r2SCAN+U+rVV10 predicts that BSCCO-2212 (Cu2Bi2CaSr2O8) (Ccc2) has a Bi 6s electron count per atom (filled states) of 1.6, an occupied Bi 6s band center relative to the valence band maximum of -10.57 eV, a Bi 6p electron count per atom (filled states) of 1.6, an occupied Bi 6p band center relative to the valence band maximum of -5.23 eV, a Cu 3d electron count per atom (filled states) of 9.2 and an occupied Cu 3d band center relative to the valence band maximum of -4.06 eV.
DFT (r2SCAN) predicts that Ba2Pd3CuGe4 (P-4m2) has a Ba 5p electron count per atom (filled states) of 6.0, a centroid of the occupied Ba 5p PDOS (EF = 0) of -13.18 eV, a Pd 4d electron count per atom (filled states) of 9.3, a centroid of the occupied Pd 4d PDOS (EF = 0) of -3.34 eV, a Cu 3d electron count per atom (filled states) of 9.7 and a centroid of the occupied Cu 3d PDOS (EF = 0) of -3.07 eV.
DFT (r2SCAN) gives Ga3Ag3Mg2 (Pmmm) an Ag 4d electron count per atom (filled states) of 9.8, a centroid of the occupied Ag 4d PDOS (EF = 0) of -5.46 eV, a Ga 4s electron count per atom (filled states) of 1.4, a centroid of the occupied Ga 4s PDOS (EF = 0) of -6.16 eV, a Ga 4p electron count per atom (filled states) of 2.7 and a centroid of the occupied Ga 4p PDOS (EF = 0) of -3.41 eV.
DFT (r2SCAN) gives AgRh2La4 (Cc) a La 5d electron count per atom (filled states) of 2.2, a centroid of the occupied La 5d PDOS (EF = 0) of -1.86 eV, a La 4f electron count per atom (filled states) of 0.2, a centroid of the occupied La 4f PDOS (EF = 0) of -1.93 eV, a Rh 4d electron count per atom (filled states) of 8.3 and a centroid of the occupied Rh 4d PDOS (EF = 0) of -2.55 eV.